PBEsol run on W₂SiGe₃ in Amm2, No. 38 (remark: doubtful: the cell and its end members may not have kept one structure) finished: mixing enthalpy with respect to Cmcm WSi₂ and Cmcm WGe₂ = 24.28 meV/atom